r²SCAN run on Rh₂Pd₁₃ in #2 finished: net moment = 0.57 μB/atom
r²SCAN run on Ca₄RhPd in #15 finished: shear modulus = 15.5 GPa, Young's modulus = 40.6 GPa, Poisson ratio = 0.31, density = 3.72 g/cm³, hydrostatic bulk modulus = 35.8 GPa, universal anisotropy index = 1.6
r²SCAN run on ScMgIrCu in #216 finished: permittivity at 633 nm (ε1) = -8.5, permittivity at 633 nm (ε2) = 10
r²SCAN run on Ti₃VNi₂ in #51 finished: resistivity times mean free path along worst axis = 27.1 ×10⁻¹⁶ Ω m²
r2SCAN+rVV10 run on Ba₃ZnGa in #63 finished: width of hyperbolic range = 0.00 eV, mean interband ε2 from 800 to 2500 nm = 31
r²SCAN run on Ag4AuF in P4/mmm finished: interband ε2 (0.5 eV) = 5.3, interband ε2 (0.75 eV) = 3.5, interband ε2 (1 eV) = 4.0, interband ε2 (1.25 eV) = 16, interband ε2 (1.5 eV) = 11, interband ε2 (2 eV) = 13
r²SCAN run on HfTiRh in #107 finished: absorption of a small sphere in water (400 to 700 nm) = 13 μm²/μm³, absorption of a small sphere in water (700 to 1350 nm) = 4.5 μm²/μm³
r2SCAN+rVV10 run on K₂PuBr₄Cl₂ in #12 finished: effective density of valence states at 300 K = 3.3e+20 per cm³, distance to the next valence band of its spin = 0.07 eV, distance to the valence top of the other spin = 0.34 eV
r2SCAN+rVV10 run on C₁₆H₁₆N₄O₆S₂ in #2 finished: mean Bader basin volume (C) = 10.5 Å³, mean Bader basin volume (H) = 4.8 Å³, mean Bader basin volume (O) = 17.5 Å³, mean Bader basin volume (N) = 13.7 Å³, mean Bader basin volume (S) = 5.1 Å³
r2SCAN+rVV10 run on HgC₄N₂H₄Cl₂ in #12 finished: electrons per atom (filled shells, Hg 5d) = 10, band centre from the valence band top (filled shells, Hg 5d) = -5.16 eV, electrons per atom (filled shells, C 2p) = 2.7, band centre from the valence band top (filled shells, C 2p) = -5.80 eV, electrons per atom (filled shells, N 2p) = 3.6, band centre from the valence band top (filled shells, N 2p) = -5.09 eV
r²SCAN run on Cu3Ag in Pmmm finished: volume = 13.0 Å³/atom
r²SCAN run on LiSr2TcO6 in P21/c finished: hole mass (at 6° from a) = 3.2 m_e, hole mass (along b) = 3.4 m_e, hole mass (at 6° from the normal to the ab plane) = 3.6 m_e